Computed values

Crystal & Symmetry & Case & Method & Remark & Result & measured \\
\hline
Pd & No. 225 & - & GGA-PBEsol & - & shear modulus G 51 GPa; modulus of elasticity in tension 141 GPa & shear modulus = 44.1 GPa (polycrystal, 293 K), Young's modulus = 123 GPa (polycrystal, 293 K) \\
HfSiSe & P4/nmm & - & r2SCAN+rVV10 & - & total magnetic moment per atom 0.00 μ_B/atom & - \\
Zr$_{16}$AlSi$_7$ & No. 97 & aluminum dissolved at low concentration & r²SCAN & - & impurity solution enthalpy -1.09 eV; dopant solution energy at the solubility limit 0.12 eV; dopant relaxation volume 4.5 Å³; E$_b$ (solute–vacancy) -0.22 eV & - \\
ZnGa$_2$SiAs$_4$(102) & No. 121 & - & r²SCAN & - & non-dissociative H$_2$ adsorption energy with the r2SCAN functional -0.05 eV & - \\
NdMnO$_3$ & No. 62 & - & r2SCAN+U & - & O vacancy formation energy E$_{vac}$ at the surface 3.65 eV & - \\
Th$_5$PSe$_4$(101) & No. 12 & - & r²SCAN & - & surface energy σ 0.74 J/m² & - \\
YSc$_{15}$Ge$_{16}$O$_{56}$ & No. 166 & - & r²SCAN & - & volume per atom 10.1 A^3/atom & - \\
La$_3$AlTe$_6$ & No. 36 & - & r2SCAN+rVV10 & - & ρ 5.61 g/cm³; decomposition energy (negative if stable) 30 meV per atom; cohesive energy (E$_{coh}$) 4.66 eV atom⁻¹ & - \\
half-Heusler MgPtSb & F-43m & - & r²SCAN & - & shear modulus G 40 GPa; modulus of elasticity in tension 106 GPa & - \\
Na$_4$MgSi$_2$Se$_6$ & No. 5 & - & r²SCAN & - & volume per atom 23.4 A^3/atom & - \\
BaAg$_2$HgF$_6$ & No. 65 & - & r²SCAN & - & volume per atom 18.8 A^3/atom & - \\
Ag$_2$Se(012) & No. 62 & - & r2SCAN+rVV10 & perhaps lowered by a distortion & surface energy σ 0.63 J/m² & - \\
TiSe$_2$ & No. 166 & - & r2SCAN+rVV10 & - & total magnetic moment per atom 0.00 μ_B/atom & - \\
GdCoSi(101) & No. 62 & - & r²SCAN & - & E$_{vac}$ − E$_F$ 2.70 eV & - \\
NbN & Fm-3m & - & r2SCAN+rVV10 & - & heat of formation -1.19 eV atom⁻¹ & NbN (hexagonal): formation enthalpy = -1.23 eV/atom \\
TaCoB & Pmmn & - & r2SCAN+rVV10 & - & volume per atom 10.8 A^3/atom & - \\
Ba2CoF6 & I4/mmm & - & r2SCAN+U (on a learned potential's structures, which DFT didn't relax again where its forces were small, with any size correction from that potential's own relaxations) & - & 3D percolation barrier for vacancy-mediated F migration 0.931 eV & - \\
BiIn$_3$Te$_2$ & No. 164 & - & r2SCAN+rVV10 & - & shear modulus G 21 GPa; modulus of elasticity in tension 55 GPa & - \\
Mg3N2 & Ia-3 & - & HISS & - & calculated HISS band gap 3.55 eV; calculated smallest vertical gap relative to the band gap E$_g$, both from HISS 0.00 eV & band gap = 2.8 eV (anti-bixbyite) \\
SrCa7Hf12O32 & Cm & - & HSE & - & bandgap calculated with spin–orbit coupling (SOC) 5.85 eV & - \\
ordered Hg$_{0.25}$Zn$_{0.75}$Te & No. 31 & O in an interstitial position & the study of a defect in DD-RSH-CAM (with r2SCAN+rVV10's lattice and size correction) & - & defect acceptor ionization energy E$_A$ − E$_V$ from DD-RSH-CAM 1.33 eV; distance of the deepest charge transition level from the closer band edge, calculated with DD-RSH-CAM 0.76 eV & - \\
Ca$_3$MgO$_4$ & No. 65 & - & r2SCAN0 & - & total magnetic moment per atom 0.00 μ_B/atom & - \\
SnGe2O6 & C2/c & interstitial H & r2SCAN, against HSE06's band edges & - & E$_f$(H_i⁺) at the VBM referenced to H$_2$(g) -2.56 eV & - \\
TiPt2Cu & I4/mmm & - & r²SCAN & - & volume per atom 14.2 A^3/atom & - \\